{"formula": "PbZn2Te3", "sg": "Imm2, No. 44", "xc": "LDA", "heat of formation [eV per atom]": -0.3}